Computed values

compound	symmetry	method	resistivity times mean free path along worst axis [×10⁻¹⁶ Ω m²]
CaPtZn$_{3}$	Cmcm, No. 63	r²SCAN	20.0
LaPd$_{5}$Si$_{2}$	Immm, No. 71	r²SCAN	25.9